First-principles data

MgZn4Al6TiO16 [R-3m] by r²SCAN => density 4.58 g/cm³, cohesive energy 5.66 eV/atom
Mg23CdN16 [P1] by r2SCANh => volume 12.3 Å³ per atom
MnHfO3 [R-3], (0001) surface, slab: large by the study of adsorption in HSE06+D4 (starting from r2SCAN's structures) => adsorption energy of CO by HSE06+D4 -0.43 eV
Mg4P2IBr [I-42m] by r2SCAN+rVV10 => net moment 0.00 μB per atom
ZnTiO3 [Imma], (100) surface by r2SCAN+U => adsorption energy of H2O on a metal or metalloid ion -1.07 eV, adsorption energy of NH3 on a metal or metalloid ion -1.39 eV, adsorption energy of H2O on a metal or metalloid ion less that of NH3 0.32 eV
CaThC3 [Cmcm] by r²SCAN => volume 17.4 Å³ per atom
NaCa12Sn4SbTe18 [Cm] by r²SCAN => shear modulus 23 GPa, Young's modulus 58 GPa
NaBiNiTeO6 [P21] by r2SCANh => volume 11.8 Å³ per atom
(0001) Sb7Te surface [R3m] by vdW-DF-cx => surface energy 0.28 J/m²
(10-10) Ca3CuAsSe2 surface [P63/mmc] by r2SCAN+rVV10 (remark: may be polar) => surface energy 1.08 J/m²
(100) LuIr4B4 surface [I41/acd] by r²SCAN (remark: on (100), nearest to Ir and Lu) => energy of CH4's fragments side by side in r2SCAN 0.35 eV
Ti2BiO [Cmcm] by r²SCAN => energy of formation -1.36 eV per atom
Mg8TiMo15O32 [C2/m] by r2SCAN+U => volume 12.0 Å³ per atom
Al16P8I13Br11 [P1], tellurium substituting for iodine (Te_I) by r2SCAN+rVV10, against HSE06's band edges => defect's deepest level, from the nearer band edge 1.03 eV, defect's acceptor level, above the valence-band top 1.03 eV, defect's classical barrier to capture 1.49 eV, peak energy of the acceptor's emission 1.39 eV
VGaGe [Fdd2] by r²SCAN => shear modulus 92 GPa, Young's modulus 215 GPa
GaAlSb2 [I-42d] by HSE06+D3 => volume 27.9 Å³ per atom
Ga3Al4SbAs4P2 [Imm2], (100) surface by r²SCAN => surface energy 0.77 J/m²
LaTa3W2MoS12 [P3] by r2SCAN+rVV10 => energy of formation -1.26 eV per atom
BaPa3N3Te [P4/nmm] by r²SCAN (remark: the magnetic order is undecided) => largest atomic moment 0.62 μB, magnetisation 0.00 T, size of the spin polarisation at Fermi level 0.00 %, lead of parallel spins over the best other order -2 meV per magnetic atom
BaPbI [R-3m] by vdW-DF3-opt2 => exfoliation energy 11.0 meV/Å², depth of a free layer's highest filled level below the vacuum's 4.70 eV, net moment of a free layer 0 μB per nm², calculated excess of a free layer's least direct gap over its band gap 0.00 eV, calculated excess of a free layer's band gap over the crystal's 0.09 eV
Ni3Rh3Ge2As2 [Amm2] by r²SCAN => volume 15.2 Å³ per atom
PtGe [P63/mmc] by r²SCAN => bulk modulus 167 GPa
CsDyZnSe3 [Cmcm] by r²SCAN => bulk modulus 27 GPa
LiIn2SbTe2 [I-4m2] by r2SCAN+rVV10 => net moment 0.00 μB per atom